Simulation summary

CaTiO₃ perovskite, (110) film at 0% biaxial strain, space group P-1, pseudocubic axes a ≤ b, single domain at 0 K and fixed strain by GGA-PBEsol (remark: the same calculation in r2SCAN+rVV10 missed its lab check; a very soft mode makes the permittivity uncertain normal to the film; functionals disagree over twofold along one direction; r2SCAN+rVV10 overestimates undoped CaTiO3's permittivity) → lowest principal static dielectric constant 439, median eigenvalue of the static permittivity tensor ε_s 670, maximum principal static relative permittivity 2800
Mo (molybdenum) (Im3̄m, #229), substitutional Sn on the Mo site at the 1/2⟨111⟩ 71° mixed dislocation, Burgers vector 1/2⟨111⟩, line along ⟨111⟩, glide plane (110), one defect per 8.1 Å of line by GGA-PBEsol → nearest-neighbor distance of Sn in the bulk 2.77 Å, q_Löwdin(Sn), bulk -0.36 e
monoclinic (P21/c) ZrO2 with N on 3.12% of the anion sites and compensating vacancies on 1.56% of the O sites, clamped to the polar phase's (111) plane at 0% biaxial strain, in its own lowest orientation, Zr32O61N2 cell by r2SCAN+rVV10 (remark: not checked against measurements; the monoclinic phase is strongly distorted) → mean static dielectric constant at fixed strain 27.2, clamped static ε_⊥, with the long axis at approx. 55° and the twofold axis at approx. 55° to the film normal and the normal within its acute angle 25.4, average high-frequency dielectric constant ε_∞ 4.97, smallest principal component of the clamped static dielectric tensor 18.0, middle principal static relative permittivity at fixed strain 26.3, largest principal static dielectric constant at fixed strain 37.4
hexagonal close-packed ruthenium metal by r2SCAN + Boltzmann transport → ρ_a(373 K), phonon-limited 9.15 μΩ-cm, c-axis phonon-limited resistivity at 373 K 7.02 μΩ-cm, average electrical resistivity over crystal directions at 373 K, phonon scattering only 8.31 μΩ-cm
the reaction SiCl3CH3* → SiCl2CH3* + Cl* on Ir(111) by harmonic transition-state theory on rev-vdW-DF2 (remark: this method missed its lab check on barriers) → 200 °C forward rate constant, log10(k/s⁻¹) 7.1, 300 °C forward rate constant, log10(k/s⁻¹) 8.0, 400 °C forward rate constant, log10(k/s⁻¹) 8.6, log10 of the site-normalized backward rate constant in s⁻¹ at unit coverages, 300 °C -3.3, log10 of the reactive sticking coefficient at 300 °C -3.9
TaB$_2$ (P6/mmm, #191), Cu substituting for B by r²SCAN → partial charge on copper from Bader analysis -0.78 e, atomic magnetic moment of copper 0.0 μB, relaxation volume ΔV_rel 7.9 Å³, shortest Cu-B interatomic distance 1.92 Å
a-InGaZnO (In:Ga:Zn = 5:1:3), O atom (of those within 4 Å) whose 1s level changes most at an O vacancy (charge 0) by r2SCAN with a full core hole (remark: such values missed their lab check; a learned potential made the glass; some sites may ionize in a larger cell; some sites aren't minima in HSE06) → O K-edge XANES centroid energy (max. of 15 sites, range 528–548 eV, broadening 1 eV, calibrated to the expt. ZnO peak) 538.86 eV, 1σ(E_centroid) for O K-edge XAS over 15 sites 0.27 eV, O K-edge XANES onset energy shift with respect to the same atom in the defect-free host, 15-site average -0.33 eV, chemical shift of the O K absorption edge onset relative to the same atom with no defect (bottom of the range over 15 sites) -1.09 eV, edge-onset shift ΔE in the O K-edge absorption spectrum versus the same atom in the defect-free host, highest of 15 sites 0.17 eV, variability (1 SD) of the O K-edge absorption threshold shift across 15 sites 0.31 eV
gaseous SiH2(CO), name: carbonyldihydridosilicon by ωB97M-V without VV10//ωB97X-D3(BJ) (remark: not checked against measurements) → electronic contribution to the mean static polarizability 7.90 Å³
interstitially incorporated Li in amorphous Al₃O₃N, charge +1, mean over cells by RPA on r2SCAN's orbitals (remark: not checked against measurements; a learned potential made the glass; from 1 of 2 cells) → r2SCAN-referenced change in the barrier to diffuse 10 Å away from the lowest site -0.01 eV
H₂S (one molecule) on hexagonal bilayer SiO₂ (free-standing, no defects) by transition-state theory on HSE06-D3(BJ) on r2SCAN+rVV10 geometries (remark: not checked against measurements; rough, by a factor of ten or more; no tunnelling) → log10 of the permeation rate per pore in s⁻¹ from the gas at 1 bar and 25 °C -31.6, log10 of the permeation rate per pore in s⁻¹ from the gas at 1 bar and 400 °C -11.7
bare TiN(100) versus amorphous SiO2 with 4.1 OH per nm², initial uptake of MoCl5 after the inhibitor butylphosphonic acid (100 Pa; a layer with a one-molecule gap in each cell wherever it stays), precursor at 10 Pa by transition-state theory on rev-vdW-DF2//r2SCAN+rVV10 (no better than guessing on published processes) (remark: this method missed its lab check on sticking probabilities; first steps on ideal surfaces, not a film's selectivity; one patch of a glass that a learned potential made; the limits are for a further step that takes 1 s or no time; the slab has a lower form; this approach missed its lab check on selectivity; uptake on TiN(100) is rough) → lower limit of log10 of the uptake rate on TiN(100) over that on SiO₂ at 250 °C -5.6, lower limit of log10 of the uptake rate on TiN(100) over that on SiO₂ at 400 °C -6.5, lower limit of log10 of the uptake rate on TiN(100) over that on SiO₂ at 550 °C -6.2, upper estimate of the log10 relative uptake rate, TiN (100) versus SiO₂, at 250 °C -2.9, upper estimate of the log10 relative uptake rate, TiN (100) versus SiO₂, at 400 °C -3.3, upper estimate of the log10 relative uptake rate, TiN (100) versus SiO₂, at 550 °C -3.6
the aqueous equilibrium [SiO2(OH)2]²⁻ + C2H4O2 ⇌ [SiO2(C2H3O2)(OH)]²⁻ + H2O, ligand, in any protonation state: acetate by ωB97M-V/SMD//B3LYP-D4 with 12 explicit outer waters (remark: not checked against measurements, and ωB97M-V/SMD's mean absolute error on binding constants is 1.8 log units) → decimal logarithm of the equilibrium constant K at 25 °C 0.1, standard Gibbs free energy of reaction at 25 °C -0.6 kJ mol⁻¹
melt-quenched amorphous InGaZnO₄ (quench rate 3 K/ps), Ga atom (with a share of the trapped electrons; neighbours O at 1.86, 1.91 and 1.93 Å; nearest metal Zn at 2.54 Å; 1.45 Å from the defect) at an O vacancy (charge 0; the missing O was bonded to 1 In, 1 Ga and 2 Zn; nearest metals Ga at 1.5 Å, Zn at 1.5 Å, In at 2.2 Å, Zn at 2.5 Å and Zn at 3.6 Å) by HSE06 on r2SCAN geometries (remark: such values missed their lab check; a learned potential made the glass; the sign means little, as η is near 1) → gallium-71 quadrupolar coupling C_Q -22.2 MHz, asymmetry parameter η of the electric field gradient tensor 0.92
Y-doped, O-deficient Pca2_1 HfO₂ with Y on 6.25% of cation sites and O vacancies on 1.56% (charge-compensating) plus 1.56% (uncompensated) of the O sites, stress-free, one quasi-random Hf30Y2O62 cell, single domain, axis 1 the long one and 3 along the polarization as counted from fluorite by HSE (remark: not checked against measurements) → stiffness tensor element c44 91 GPa, stiffness tensor element c55 79 GPa, stiffness tensor element c66 117 GPa
amorphous-phase Ga₂O₃, Ga atom (bonded to 5 O; 3.44 Å from the defect) at interstitial H (charge +1; as a hydroxyl; nearest metals Ga at 2.5 Å, Ga at 2.6 Å, Ga at 2.6 Å, Ga at 3.2 Å and Ga at 3.3 Å) by HSE06 on r2SCAN geometries (remark: such values missed their lab check; a learned potential made the glass) → gallium-71 quadrupolar coupling C_Q -21.3 MHz
pristine (110) facet of W, ordered monolayer of the thiol C6H6S (R-SH → RS* + ½ H2, R = phenyl), 4.72 molecules per nm², 2 per cell by rev-vdW-DF2 (remark: this kind of calculation missed its lab check; such tilts were far too large) → mean θ_tilt (tail axis to surface normal) 11.5 deg